{"compound": "Ti6Be23", "space_group": "Fm-3m, cubic", "method": "r2SCAN meta-GGA", "nearest-neighbour Be–Be distance [Å]": 2.13, "nearest-neighbour Ti–Be distance [Å]": 2.59}
{"compound": "MgAu2Zn4", "space_group": "P42/mnm", "method": "r2SCAN meta-GGA", "nearest-neighbour Zn–Zn distance [Å]": 2.58, "nearest-neighbour Au–Zn distance [Å]": 2.62, "nearest-neighbour Mg–Au distance [Å]": 2.82}
{"compound": "RbBaYCl6", "space_group": "P-31c, trigonal", "method": "r2SCAN+rVV10", "nearest-neighbour Y–Cl distance [Å]": 2.64, "nearest-neighbour Ba–Cl distance [Å]": 3.07, "nearest-neighbour Rb–Cl distance [Å]": 3.24}
{"compound": "Rb4CdNp3O12", "space_group": "Im-3m, cubic", "method": "r2SCAN meta-GGA", "nearest-neighbour Np–O distance [Å]": 1.94, "nearest-neighbour Cd–O distance [Å]": 2.36, "nearest-neighbour Rb–O distance [Å]": 3.03}
{"compound": "CuZnF6", "space_group": "P-31c", "method": "r2SCAN meta-GGA", "nearest-neighbour Cu–F distance [Å]": 1.84, "nearest-neighbour Zn–F distance [Å]": 1.96}
{"compound": "Au2SbTe2", "space_group": "P-3m1, trigonal", "method": "r2SCAN+rVV10", "nearest-neighbour Au–Te distance [Å]": 2.76, "nearest-neighbour Au–Sb distance [Å]": 2.87}
{"compound": "Ba2InTeSe5", "space_group": "Cmc2_1, orthorhombic", "method": "r2SCAN+rVV10", "nearest-neighbour In–Se distance [Å]": 2.58, "nearest-neighbour Te–Se distance [Å]": 2.58, "nearest-neighbour Ba–Se distance [Å]": 3.25}
{"compound": "Mg8NiAg2", "space_group": "C2/m, monoclinic", "method": "r2SCAN meta-GGA", "nearest-neighbour Mg–Ni distance [Å]": 2.58, "nearest-neighbour Mg–Ag distance [Å]": 2.81}
{"compound": "KInGe2Cl8", "space_group": "P-1", "method": "r2SCAN+rVV10", "nearest-neighbour Ge–Cl distance [Å]": 2.27, "nearest-neighbour In–Cl distance [Å]": 2.42, "nearest-neighbour K–Cl distance [Å]": 3.08}
{"compound": "C36H36N2O3Zn", "space_group": "C2, monoclinic", "method": "r2SCAN+rVV10", "nearest-neighbour H–C distance [Å]": 1.08, "nearest-neighbour C–O distance [Å]": 1.29, "nearest-neighbour N–C distance [Å]": 1.32, "nearest-neighbour C–C distance [Å]": 1.35, "nearest-neighbour Zn–O distance [Å]": 1.94}
{"compound": "Rb2SrPuBr8", "space_group": "P-1, triclinic", "method": "r2SCAN+U", "nearest-neighbour Pu–Br distance [Å]": 2.74, "nearest-neighbour Sr–Br distance [Å]": 2.97, "nearest-neighbour Rb–Br distance [Å]": 3.35}
{"compound": "VW", "space_group": "Cmmm, orthorhombic", "method": "r2SCAN meta-GGA", "nearest-neighbour V–W distance [Å]": 2.63}